Simulation summary

## tetragonal CaPd$_{2}$Si$_{2}$ (I4/mmm), face: (0 0 1), rich: Ca
r²SCAN results
surface energy of the most stable (001) termination in the Ca-rich limit: 0.91 J/m2
electron work function of the energetically most favourable (001) termination at the calcium-rich extreme: 2.52 eV